Computed values

With AM05, we obtain for AlAs (-2% biaxial strain in the (001) plane) an energy relative to the unstrained cell of 6.565 meV/atom and a mean in-plane stress, positive in tension of -2.312 GPa.
With r2SCAN meta-GGA, we obtain for Ti2ZrN in Cmmm a lowest optical phonon at the zone centre (negative if imaginary) of 173.0 cm⁻¹.
With GGA-PBEsol, we obtain for Sn2CsBr5 in I4/mcm a hole mass (harmonic mean over directions) of 1.582 m_e.
With rev-vdW-DF2, we obtain for Nb2CSb MAX phase a volume of 16.0 Å³ per atom.
With HSE06 hybrid DFT, we obtain for Cu2AgRu in P2/m (on the lattice of NiAgCu2) a density of states within about 0.2 eV of the Fermi level of 0.249 states/eV per atom and a mean Fermi velocity of 8.876 10⁵ m/s.
Calculations on VHf2TiO8 in C222 (+1% biaxial strain in the (100) plane) with OFR2 yield a net moment of 0.08 μB per atom.
With BLYP+D3(BJ), we obtain for PNO2F6 in C2/m (-1% biaxial strain in the (001) plane) (remark: doubtful) a hole mass (harmonic mean over directions) of 7.274 m_e.
With HSE06+D3, we obtain for Zr2TiS3Se3 in R3 a calculated smallest direct gap of 1.526 eV.
With GFN1-xTB (tight binding), we obtain for MoW2Se6 in P-6m2 (at 0.5 GPa) a volume of 19.5 Å³ per atom.
With GGA-PBEsol, we obtain for InScNa2Cl6 in R3 (R3 order with 50% unlike pairs) a hole mass (harmonic mean over directions) of 3.273 m_e and an energy relative to the R3 order with 100% unlike pairs of -8.362 meV/atom.
Calculations on TiIr2Al5 in I4/mmm with BEEF-vdW yield a density of states within about 0.2 eV of the Fermi level of 0.433 states/eV per atom.
Calculations on Al4N2PAs in Cm (on the lattice of Ga4N2PAs) with WC yield a density of states within about 0.2 eV of the Fermi level of 0.087 states/eV per atom.
Calculations on ordered In0.5Ga0.5P0.25Sb0.75 in P-4m2 with r2SCAN meta-GGA (remark: doubtful: the gap is so narrow that the bands may be crossed or inverted) yield a calculated band gap of 0.08 eV.
With r2SCAN+rVV10, we obtain for Sn2NbS5Se in P3m1 (-2.25% uniaxial strain along [11-20]) a density of states within about 0.2 eV of the Fermi level of 0.251 states/eV per atom, an energy relative to the unstrained cell of 4.918 meV/atom and a uniaxial stress, positive in tension of -3.147 GPa.
With HSEsol, we obtain for Ir3Te2 in R32 (on the lattice of Pt3Te2) a calculated band gap of 0.00 eV.
With GGA-PBEsol, we obtain for IrB in Cmcm (+1.5% biaxial strain in the (010) plane) a volume of 11.4 Å³ per atom.